First-principles data

HSE06 on r2SCAN geometries predicts that a Zn atom (bonded to 4 O; 3.24 Å from the defect) at interstitial H (charge -1; as H on metal; nearest metals Zn at 1.6 Å, Zn at 1.7 Å, Zn at 3.2 Å, Zn at 3.2 Å and Zn at 3.2 Å) in amorphous In-Zn-O with In:Zn = 1:2 (remark: such values missed their lab check; a learned potential made the glass; usually not the lowest form at this charge) has an electric quadrupole interaction constant C_Q(⁶⁷Zn) of 30.0 MHz.
ωB97X-D3(BJ) gives the Co(C2H5)(CO)3···Al(CH2CHCH2)(C2H5)2 product complex formed by gas-phase ligand exchange between Co(CH2CHCH2)(CO)3 and Al(C2H5)3 (spin-zero state) a separation of the aluminum and carbon atoms between which the reaction forms a bond of 2.27 Å and a bond order (Mayer) of the Al–C bond formed on going from reactants to products of 0.92.
optB88-vdW//rev-vdW-DF2 gives Al(CH3)2 on RuAl(100) with Al termination and an O precoverage of 16.7 per nm² (surface cell area 1.07 nm²) (remark: the same calculation in rev-vdW-DF2 missed its lab check on clean surfaces; the surface itself rearranges; the layer rearranges into a lower form than its reference; an adsorbed state may be short-lived; it binds differently on the clean surface) an adsorption energy relative to that on the clean surface (positive = destabilized) of -2.73 eV.
r²SCAN gives an In atom (bonded to 6 O; 3.59 Å from the defect) at interstitial H (charge -1; as a hydroxyl; nearest metals Zn at 2.3 Å, Zn at 2.4 Å, Ga at 2.7 Å, Zn at 2.9 Å and Ga at 3.0 Å) in amorphous In-Ga-Zn-O (In:Ga:Zn = 2:1:3) (remark: not checked against measurements; a learned potential made the glass; it may ionize in a larger cell; metals trap two of the electrons, and in HSE06 such forms are almost never as stable as charge +1; without the cell's charged background, about 0.2 eV higher per unit of positive charge; with the core hole its sign may differ) an initial-state indium 1s core-electron binding energy minus its mean value in the film without defects of 0.01 eV and an initial-state In 1s core-level binding energy shift relative to the same atom in the defect-free structure of -0.07 eV.
r2SCAN on HSE06 geometries predicts that Si on Hf's site next to Si on Hf's site in HfZrO4 (Pc) (polar orthorhombic phase, Hf and Zr in alternate (001) planes, charge +1, spin 1/2, about C1 symmetry, nucleus: Zr with 7 O at 2.04 to 2.33 Å, 2.33 Å from the atom with the most spin) (remark: a lower, rearranged state exists) has a quadrupolar coupling constant of ⁹¹Zr of -35.4 MHz and a N↑ − N↓ in the atom's Voronoi cell of -0.007 electrons.
r2SCAN+rVV10 predicts that a free-standing (110) film of 10 cation layers cut from rock salt (Fm-3m) AlN (2×2 cell, with 2 H2O taken up on each face per 46 Å² cell) (remark: not checked against measurements) has a mean cation–anion bond length in cation layer 1 (numbered from the surface, average of the two faces) of 1.973 Å, a mean cation–anion bond length in cation layer 2 (numbered from the surface, average of the two faces) of 1.982 Å, a mean cation–anion bond length in cation layer 3 (numbered from the surface, average of the two faces) of 2.017 Å, a mean cation–anion bond length in cation layer 4 (numbered from the surface, average of the two faces) of 2.013 Å and a mean cation–anion bond length in cation layer 5 (numbered from the surface, average of the two faces) of 2.015 Å.
optB86b-vdW on r2SCAN geometries gives Re diffusion via vacancies in RuSi (Pm-3m, no. 221) (at a Si lattice site with a paired Si vacancy, rich limits bounded by the pure elements or by spontaneously forming vacancies, no competing compounds included) (remark: the same calculation in r2SCAN missed its lab check; may not be converged with the cell's size; diffusion in real samples may be far faster) a Q with thermal equilibrium vacancies (Ru-rich limit) of 1.56 eV and a Q with thermal equilibrium vacancies (Si-rich limit) of 2.16 eV.
HSE gives a Pt(Ge) center in rutile GeO2 (P42/mnm, no. 136) (lowest-energy configuration for each charge state) (remark: the supercell may bias an open shell's anisotropy; not checked against measurements) an E_f(strained) − E_f(unstrained) for q = +1 at E_F = E_VBM, hydrostatic ΔV/V_0 = -1.5% of 101 meV, an E_f(strained) − E_f(unstrained) for q = +1 at E_F = E_VBM, hydrostatic ΔV/V_0 = +1.5% of -96 meV, a ΔE_form (-2% biaxial strain, (001) plane, q = +1, E_F at VBM) of 58 meV, a formation energy change ΔE_form at the VBM for defect charge +1 (uniaxial stress ∥ [100], -1% strain) of -2 meV and a formation energy change ΔE_form at the VBM for defect charge +1 (uniaxial stress ∥ [100], +1% strain) of -14 meV.
transition-state theory with Eckart tunneling on PW6B95-D3(BJ)//ωB97X-D3(BJ) gives WBr5 + (CH3)2NNH2 → W(CH3N(CH3)NH)Br4 + HBr (protonolysis, gas phase) (remark: the same calculation in ωB97M-V missed its lab check on rates; overstated, as the saddle lies below the reactants; strong spin-orbit coupling is left out) a log10 of the high-pressure-limit rate constant (cm³ molecule⁻¹ s⁻¹) at 100 °C of -13.0, a log10 of the high-pressure-limit rate constant (cm³ molecule⁻¹ s⁻¹) at 200 °C of -13.7, a log10 of the high-pressure-limit rate constant (cm³ molecule⁻¹ s⁻¹) at 300 °C of -14.1 and a log10 of the high-pressure-limit rate constant (cm³ molecule⁻¹ s⁻¹) at 400 °C of -14.3.
r2SCAN on r2SCAN+rVV10 geometries predicts that a surface Ti atom (bonded to 5 O and H; 0.9 Å below the adsorbate-free surface's top heavy atom) beside intact adsorbed trisilylamine on TiO2(101) (anatase, clean surface) (coverage 0.86 × 10¹⁴ cm⁻²) (remark: at best metastable, as a reacted form is lower; less sure, as electrons probably drifted into a level that the hole pulls down) has a Bader charge on Ti in the core-hole state, including the charge of the hole of 2.05 e.
r²SCAN predicts that P trapped at a vacancy of Al in RhAl (Pm-3m) (P next to 8 Rh and 6 Al) (remark: rough, from a coarse k-mesh) has an Ω_rel of -0.5 Å3.
HSE gives Zr on Hf's site next to a vacancy of O in monoclinic HfO2 (P21/c) (charge -1, spin 1/2, on the O site with 4 Hf at a mean 2.20 Å, about C1 symmetry, nucleus: Hf with 7 O at 2.05 to 2.26 Å, 3.41 Å from the atom with the most spin) (remark: hardly checked against measurements for such a metal; the orbital term is left out, and may be large; the isotropic part lacks core polarization) a Hf-177 isotropic HFCC of 7.76 MHz and a ¹⁷⁷Hf dipolar HFC A_dip (A∥ = A_iso + 2A_dip) of -0.19 MHz.